Calculated properties

1. SrCa2Ag (space group P4mm): HSE06 density of states within about 0.2 eV of the Fermi level 0.828 states/eV per atom, mean Fermi velocity 3.965 10⁵ m/s
2. SSeTe4Zr3 (space group #156), biaxially strained by +2% in the (0001) plane, cell otherwise fixed: EV93 density of states within about 0.2 eV of the Fermi level 0.144 states/eV per atom
3. GdCuMnGe2 (space group I-4m2), -3.6% biaxial strain in the (100) plane, other dimensions held: PBEsol density of states within about 0.2 eV of the Fermi level 0.546 states/eV per atom, spin polarisation near the Fermi level -23.13 %, largest spin moment on one atom 7.062 μB, energy relative to the unstrained cell 37.84 meV/atom, mean in-plane stress, positive in tension -10.98 GPa
4. trigonal BaSi2 (space group #164), -1.6% [11-20] uniaxial strain: LDA+SOC density of states within about 0.2 eV of the Fermi level 0.326 states/eV per atom, mean Fermi velocity 5.797 10⁵ m/s
5. PbSi3Sn4 (space group #160): MS2 density of states within about 0.2 eV of the Fermi level 0.112 states/eV per atom
6. CoPt (space group R-3m), on the lattice of RhPt: PBEsol+SOC density of states within about 0.2 eV of the Fermi level 1.106 states/eV per atom, largest spin moment on one atom 1.881 μB, largest orbital moment on one atom, in size 0.109 μB; vs experiment: unstrained CoPt (CuAuI type, P4/mmm): ordered moment = 1.6 μB (for Co, ordered)
7. CoTa2 (space group #140): LDA (VWN) density of states within about 0.2 eV of the Fermi level 0.852 states/eV per atom
8. Al2Ge (space group #194): r2SCAN+D3(BJ) density of states within about 0.2 eV of the Fermi level 0.176 states/eV per atom
9. GaMoY (space group #129): PBEsol density of states within about 0.2 eV of the Fermi level 0.704 states/eV per atom, spin polarisation near the Fermi level 20.30 %, largest spin moment on one atom 0.214 μB
10. Ga3InP2Sb2 (space group #156), (0001) biaxial strain, ε = +3%: PBEsol density of states within about 0.2 eV of the Fermi level 0.056 states/eV per atom, energy relative to the unstrained cell 18.30 meV/atom, mean in-plane stress, positive in tension 3.619 GPa
11. AsGaInSb (space group #99), (001) biaxial strain, ε = +1.5%: optPBE-vdW density of states within about 0.2 eV of the Fermi level 0.395 states/eV per atom, mean Fermi velocity 7.462 10⁵ m/s, energy relative to the unstrained cell 2.553 meV/atom, mean in-plane stress, positive in tension 1.003 GPa
12. B19′ NiTi, sheared by +3.6% between the [100] and [010] axes: r2SCAN density of states within about 0.2 eV of the Fermi level 0.511 states/eV per atom, mean Fermi velocity 2.632 10⁵ m/s, energy relative to the unstrained cell 5.104 meV/atom, shear stress 3.332 GPa
13. BeCu2GeTe4 (space group I-42m), on the lattice of BeCu2SiTe4: r2SCAN+rVV10 density of states within about 0.2 eV of the Fermi level 0.094 states/eV per atom
14. AlMg3Sc3Zn2 (space group #189): SCAN (remark: doubtful) density of states within about 0.2 eV of the Fermi level 0.626 states/eV per atom
15. Au2AgSn2 (space group P-3m1): SOGGA density of states within about 0.2 eV of the Fermi level 0.339 states/eV per atom
16. AgCu7 (space group #225): PBEsol density of states within about 0.2 eV of the Fermi level 0.317 states/eV per atom, shear modulus (Hill average) 59.75 GPa, Young's modulus (Hill average) 159.3 GPa, elastic constant C11 201.2 GPa, elastic constant C12 137.9 GPa, elastic constant C44 91.33 GPa
17. AlC2InV4 (space group #187): r2SCAN+D3(BJ)-ATM density of states within about 0.2 eV of the Fermi level 0.594 states/eV per atom
18. Al4Cu2Ru (space group #139): HSE06 density of states within about 0.2 eV of the Fermi level 0.353 states/eV per atom
19. Ge4Si3Ti (space group #6): PBEsol density of states within about 0.2 eV of the Fermi level 0.448 states/eV per atom
20. BCo2LaSn2 (space group #123): HSE06 density of states within about 0.2 eV of the Fermi level 0.297 states/eV per atom, spin polarisation near the Fermi level 50.10 %, largest spin moment on one atom 1.295 μB
21. AlBaCdGa2 (space group #119): MS2 density of states within about 0.2 eV of the Fermi level 0.294 states/eV per atom
22. ordered Zr0.25Hf0.75C (space group #47): OFR2 density of states within about 0.2 eV of the Fermi level 0.134 states/eV per atom
23. Au4Mn (space group #87): PBEsol density of states within about 0.2 eV of the Fermi level 0.310 states/eV per atom, spin polarisation near the Fermi level -3.52 %, largest spin moment on one atom 3.993 μB; vs experiment: ordered moment = 4.15 μB (for Mn)
24. Al5N2Sb3 (space group Imm2): BEEF-vdW density of states within about 0.2 eV of the Fermi level 0.232 states/eV per atom